DFT results

Fm-3m Al(110) on Im-3 IrSb3(110) was studied in r2SCAN+rVV10, where its shortest distance across equals 2.42 Å.
a face-centered cubic Au(110)/tetragonal GeO2(110) junction, lattice match 2 was studied in r2SCAN+rVV10, where its shortest distance across equals 2.23 Å and its interface dipole equals -0.995 eV.
Within r2SCAN+rVV10, a face-centered cubic Al(110)/cubic BeS(110) junction is found to have a shortest distance across of 2.46 Å and an interface dipole of 0.0591 eV.
Within r2SCAN+rVV10, a cubic TmAu(100)/TiO2(100) [P42/mnm] junction is found to have a shortest distance across of 2.09 Å and an interface dipole of -1.67 eV.